| compound | system | functional | remark | thermodynamically stable charge state for all Fermi levels in the In₀.₅Ga₀.₅As gap [e] |
|---|---|---|---|---|
| an As vacancy with added N near the interface of Al2O3 on As-terminated In0.5Ga0.5As(001) | 1.1 Å into the In0.5Ga0.5As from interface 1, the upper As-terminated (001) face of In0.5Ga0.5As against Al2O3 | HISS | one site in one model; shallow levels aren't counted | 0.00 |